DFT results

## Si(001) with an overlayer of Si3N4, Si atom (bonded to 3 Si at 2.35 to 2.41 Å; 2.1 Å from the defect's centre; 5.1 Å into the Si from the interface) at a Si vacancy (charge -1; spin moment 1 μB; 3.8 Å into the Si from the interface) in a stack
PBEsol ΔSCF on HSE06 geometries results
remark: atoms' shifts narrowly missed their lab check; one small model of the interface; atoms move off their sites; the frozen core made Si's shifts 12% too large in test molecules
initial-state term of the Si 2p XPS chemical shift, measured from the mean peak position within the Si layer of the defect-free model: -0.42 eV
final-state relaxation part of the Si 2p chemical shift vs. the average line inside defect-free silicon: -0.36 eV